First-principles data

When Sc4GeO8 (C2/m) is calculated with DFT-r2SCAN, the electron effective mass is 0.95 m₀.
When Na1 O4 Rb2 Tc1 (I-4) is calculated with r²SCAN-L, the electron effective mass is 1.74 m₀.
We ran DFT-r2SCAN on Al4 As1 Sb3 (Pmm2) and found that its electron effective mass is 0.22 m₀.
When Be3 Se1 Te3 Zn1 (Pm) is calculated with DFT-HSE06, the electron effective mass is 0.30 m₀.
We ran DFT-r2SCAN on KSrIrH6 (F-43m) and found that its electron effective mass is 0.60 m₀.
We ran vdW-DF3-opt2 on Cs1 Pb2 Rb1 S1 Te2 (Cm) and found that its electron effective mass is 0.56 m₀.
We ran rVV10 on Pt1 S4 Se2 Zr2 (C2/m) (remark: doubtful) and found that its electron effective mass is 0.32 m₀.
When O5 Sc2 Sn1 (Cmc21) is calculated with r²SCAN+rVV10, the electron effective mass is 0.50 m₀.
We ran r²SCAN+D3(BJ) on Ag2 Ga1 In1 O4 (P-6m2) and found that its electron effective mass is 0.34 m₀.
We ran DFT-HSE06 on Cd1 La1 Mg2 P3 (P63/mmc) and found that its electron effective mass is 0.48 m₀.
We ran MGGAC on Ag1 Al2 Cl1 O3 (Cm) and found that its electron effective mass is 0.42 m₀.
We ran r²SCAN+rVV10 on Al2 In1 N1 P2 (Imm2) and found that its electron effective mass is 0.19 m₀.
When ScZnAlO4 (R3m) is calculated with DFT-PBEsol, the electron effective mass is 0.40 m₀.
When potassium dichloroiodate(I) (R-3m) is calculated with DFT-PBEsol, the electron effective mass is 0.94 m₀.
When Cd1 Ge2 O5 (C2/c) is calculated with optB88-vdW, the electron effective mass is 0.24 m₀.
When Br6 Th1 Zn1 (C2/m) is calculated with HSE06+D3(BJ), the electron effective mass is 0.53 m₀.
When Ge3 Si1 (P-4m2) is calculated with GFN1-xTB (tight binding) (remark: doubtful: the gap is so narrow that the bands may be inverted), the electron effective mass is 0.33 m₀.
When Ag1 H1 I2 (I4/mcm) is calculated with DFT (LDA), the electron effective mass is 0.13 m₀.
When Mg3 Se2 Te1 (Imm2) is calculated with DFT-r2SCAN, the electron effective mass is 0.21 m₀.
When Mg1 O1 Se1 (P213) is calculated with DFT (LDA) (remark: doubtful), the electron effective mass is 1.06 m₀.
We ran DFT-r2SCAN on Ge2 Mg1 O8 Zn3 (Cm) and found that its electron effective mass is 0.26 m₀.
We ran r²SCAN+rVV10 on Hg1 Mg1 Te2 (P3m1) and found that its electron effective mass is 0.06 m₀.
We ran optB86b-vdW on Be2 Li1 Na1 Sb2 (P-3m1) and found that its electron effective mass is 0.34 m₀.
We ran rVV10 on Nb2 O11 W2 (R-3m) and found that its electron effective mass is 0.70 m₀.
We ran PBEsol+D3(BJ) on Br6 Li2 Na1 P1 (R-3) and found that its electron effective mass is 1.68 m₀.
When Cl1 H1 I2 Rb4 (Cmmm) is calculated with DFT-r2SCAN, the electron effective mass is 0.88 m₀.
When Cd1 Hg1 Mg1 Te3 (Cm) is calculated with HLE16, the electron effective mass is 0.15 m₀.
We ran TASK on Cu2 Ge1 O3 (Cc) and found that its electron effective mass is 0.62 m₀.
When Cl2 Ge2 La2 O1 S3 (Pm) is calculated with DFT-HSE06, the electron effective mass is 0.54 m₀.
We ran vdW-DF-cx on Bi1 F6 K3 (R3) and found that its electron effective mass is 1.67 m₀.
We ran DFT-PBEsol on K1 P1 S2 (P-3m1) and found that its electron effective mass is 0.21 m₀.
When Cd3 Mg2 Se6 Zn1 (P-4m2) is calculated with DFT-r2SCAN, the electron effective mass is 0.15 m₀.